tetragonal SrHfO₃ (I4/mcm, #140), Au_Hf defect, 1 out of 8 | DFT (r2SCAN) (remark: doubtful) | substitution energy: 12.42 eV
AgF₂ (Pbcn, #60), (010) facet, film thickness 5.3 Å | DFT (PBEsol) | surface energy: 0.66 J/m2
SrSc₄Zn₅, (110)-oriented film, approximately 7 Å thick, indexed in the ordered unit cell, with Na on the outermost Sr sites | hybrid DFT (HSE06) | work function: 3.77 eV
BaSr4Ca8 (C2/m) | DFT (PBEsol) | bulk modulus: 15 GPa